B2GP-PLYP-D3(BJ)//ωB97X-D3(BJ) run on gaseous RhBr3, name: rhodium tribromide (remark: not checked against measurements; a ground state's spin is unsure; spin-contaminated; an electronic state is unsure) finished: vertical ionization energy = 9.91 eV
CCSD(T)//ωB97X-D3(BJ) run on gaseous AlH2(SMe), name: dihydrido(methanethiolato)aluminium (remark: not checked against measurements) finished: vertical ionization energy = 9.51 eV, adiabatic ionization energy = 9.08 eV, adiabatic electron affinity = 0.41 eV, anion vertical detachment energy = 1.20 eV
PBE0-D3(BJ)//ωB97X-D3(BJ) run on gaseous PI3, name: phosphorus triiodide finished: vertical ionization energy = 8.80 eV
B2GP-PLYP-D3(BJ)//ωB97X-D3(BJ) run on gaseous InH2Ph, name: dihydrido(phenyl)indium (remark: not checked against measurements) finished: vertical ionization energy = 9.18 eV, adiabatic ionization energy = 8.52 eV, vertical electron affinity = 0.31 eV, adiabatic electron affinity = 0.59 eV, anion vertical detachment energy = 1.27 eV
r2SCAN-D4//ωB97X-D3(BJ) run on gaseous HfMe, name: methylhafnium (remark: not checked against measurements) finished: vertical ionization energy = 6.35 eV, adiabatic ionization energy = 6.30 eV, vertical electron affinity = 0.28 eV
B2GP-PLYP-D3(BJ)//ωB97X-D3(BJ) run on gaseous WOF4(OMe2), name: (dimethyl ether)tetrafluorooxotungsten (remark: not checked against measurements) finished: vertical ionization energy = 11.51 eV, adiabatic ionization energy (the cation is in loosely held pieces) = 10.52 eV, vertical electron affinity = 1.05 eV, adiabatic electron affinity = 1.67 eV, anion vertical detachment energy = 2.29 eV
B2GP-PLYP-D3(BJ)//ωB97X-D3(BJ) run on gaseous MoEtCl3, name: trichloro(ethyl)molybdenum (remark: not checked against measurements) finished: vertical ionization energy = 8.27 eV, adiabatic ionization energy (the cation is rearranged) = 8.00 eV, vertical electron affinity = 1.44 eV, adiabatic electron affinity = 2.19 eV, anion vertical detachment energy = 2.87 eV
B2GP-PLYP-D3(BJ)//ωB97X-D3(BJ) run on gaseous Ir(hfac)(cod), name: (1,5-cyclooctadiene)(hexafluoroacetylacetonato)iridium (remark: not checked against measurements) finished: vertical ionization energy = 7.82 eV, adiabatic ionization energy = 7.69 eV, vertical electron affinity = 1.17 eV, adiabatic electron affinity = 1.65 eV, anion vertical detachment energy = 1.90 eV